{"formula": "Sr3PbGe2Se8", "sg": "C2", "xc": "r2SCAN", "average distance from Sr to its 8 nearest neighbors [Å]": 3.315, "average distance from Pb to its 8 nearest neighbors [Å]": 3.291}
{"formula": "NbPtGe(11-20) surface", "sg": "P-6m2", "case": "10.8 Å film", "xc": "PBEsol", "γ_surf [J m⁻²]": 1.77}
{"formula": "In4AlP2Sb3(0 1 0) surface", "sg": "Cm", "case": "4.4 Å film", "xc": "EV93", "electron affinity (EA) [eV]": 3.15}
{"formula": "Li4SO3H4", "sg": "Pm", "xc": "revM06", "computed electronic band gap [eV]": 6.57}
{"formula": "B27 YCu", "case": "neutral interstitial Cu (Cu_{i}), 32-atom cell", "xc": "r2SCAN", "density of electronic states g(E) within roughly 0.4 eV on either side of the Fermi level [states/eV per atom]": 0.698}
{"formula": "Sc5RuPd4(1 1 0) surface", "sg": "P4/mmm", "case": "4.6 Å film", "xc": "r2SCAN", "density of electronic states g(E) within roughly 0.2 eV on either side of the Fermi level [states/eV per atom]": 0.655}
{"formula": "CrAu12In3", "sg": "P4/mmm", "case": "neutral interstitial O atom (O_{i}), 32-atom cell", "xc": "PBEsol", "density of electronic states g(E) within roughly 0.4 eV on either side of the Fermi level [states/eV per atom]": 0.365, "DOS spin polarization near E_F [%]": 1.32, "M_tot per cell [μ_B]": 8.221, "maximum site-projected spin moment [μ_B]": 3.678}
{"formula": "Sc5PtAu4(1 0 1) surface", "sg": "P4/mmm", "case": "6.6 Å film", "xc": "r2SCAN", "γ_surf [J m⁻²]": 1.48}
{"formula": "Ta2WMoSe8", "sg": "P-6m2", "case": "Se-site P (P_{Se}) (site 2 of 4), 1 in 32", "xc": "r2SCAN+D3(BJ)", "remark": "doubtful: the cells may differ in a second way, such as a distortion that only some of them made, so their differences needn't come from the stated change", "density of electronic states g(E) within roughly 0.4 eV on either side of the Fermi level [states/eV per atom]": 0.398}
{"formula": "Co2AgAl3", "sg": "P4/mmm", "xc": "HSE06", "bulk modulus [GPa]": 140}
{"formula": "Pt5Au(1 1 0) surface", "sg": "P4/mmm", "case": "5.9 Å film", "xc": "PET-OMAD-S (machine-learned potential)", "γ_surf [J m⁻²]": 1.92}
{"formula": "La4AuBr5(0 1 0) surface", "sg": "C2/m", "case": "4.1 Å film", "xc": "PET-OMat-S (machine-learned potential)", "γ_surf [J m⁻²]": 0.43}